Simulation summary

| Compound | System | Functional | Remark | Result |
|---|---|---|---|---|
| Ce(C2H3O2)2(H2O)6+ + C2H3O2- = Ce(C2H3O2)3(H2O)4 + 2 H2O (in aqueous solution) | ligand, in any protonation state: acetate | r2SCAN-D4/SMD//B3LYP-D4 with 12 explicit outer waters | the same calculation in ωB97M-V/SMD missed its lab check; the method's mean absolute error on like measurements is 2.9 log units; Ce's f orbital was held fixed, which can move it by several kJ/mol | base-10 logarithm of the binding constant K at 25 °C 1.0 |
| aqueous equilibrium [Ce(H2O)8]³⁺ + CH3O3S⁻ ⇌ [Ce(CH3O3S)(H2O)8]²⁺ | ligand, in any protonation state: methanesulfonate | PBE0-D3(BJ)/SMD//B3LYP-D4 with 12 explicit outer waters | the same calculation in ωB97M-V/SMD missed its lab check; the method's mean absolute error on like measurements is 3.3 log units | base-10 logarithm of the binding constant K at 25 °C 1.1 |
| reaction of [Zn(H2O)6]²⁺ with C6H15NO3 in water to give [Zn(C6H15NO3)(H2O)2]²⁺ and 4 H2O | ligand, in any protonation state: triethanolamine | ωB97M-V/SMD//B3LYP-D4 with no outer waters | this method missed its lab check; the method's mean absolute error on like measurements is 9.3 log units | base-10 logarithm of the binding constant K at 25 °C 9.7; Δ_rG° at 25 °C -55.3 kJ/mol |
| [Hg(H2O)6]²⁺(aq) + C10H12N2O8⁴⁻(aq) ⇌ [Hg(C10H12N2O8)(H2O)]²⁻(aq) + 5 H2O | ligand, in any protonation state: ethylenediaminetetraacetate | r2SCAN-D4/SMD//B3LYP-D4 with no outer waters | the same calculation in ωB97M-V/SMD missed its lab check; the method's mean absolute error on like measurements is 10.1 log units | base-10 logarithm of the binding constant K at 25 °C 46.0 |